DFT results

| crystal | symmetry | method | remark | formation enthalpy [eV per atom] |
|---|---|---|---|---|
| ordered Ga0.75Al0.25As | No. 156 | DFT-HSE06 | doubtful: it includes the strain energy of another functional's geometry | -0.50 |
| LuRhPtAu | No. 47 | SCAN | doubtful: it includes the strain energy of another functional's geometry | -0.91 |
| Rh3PtGa2 | No. 10 | MACE-MPA-0 (machine-learned potential) | - | -0.47 |
| Ni3NCl2I | Pm | DFT-r2SCAN | doubtful | -0.31 |
| Zr3Ga | No. 194 | PET-OMAD-S (machine-learned potential) | - | -0.34 |
| MnGaSi | No. 139 | RPA@r2SCAN | - | -0.20 |
| ReSSe | No. 156 | optB86b-vdW | doubtful: it includes the strain energy of another functional's geometry | -0.24 |
| Ba4CuZn | P4/mmm | DFT-PBEsol | - | -0.03 |
| Nb2Tl | I4/mmm | DFT-HSE06 | - | 0.14 |
| Ba2Cu2HfSeS4 | No. 12 | SOGGA | - | -1.43 |
| VCu2 | No. 191 | MS2 | doubtful: it includes the strain energy of another functional's geometry | 0.06 |
| KCdI2Br | No. 123 | DFT-PBEsol | - | -1.12 |
| SrLi2 | No. 191 | DFT (LDA) | - | 0.02 |
| ordered YSb0.2As0.8 | No. 71 | DFT (LDA) | doubtful: it includes the strain energy of another functional's geometry | -1.55 |
| TaMo2 | No. 65 | DFT-HSE06 | doubtful: it includes the strain energy of another functional's geometry | -0.17 |
| ReAlGe | P4/nmm | DFT-PBEsol | - | -0.25 |